Compound, Method, Segregation energy relative to the bulk [eV], Change in n-type Schottky barrier height [eV]
"In for Si in plane 1 (site 1, with 4 Si as neighbours) at a contact of amorphous Ti0.50Si0.50 on Si, wide sample 4", "HSE06 (VASP, unrelaxed)", -1.68, 0.0496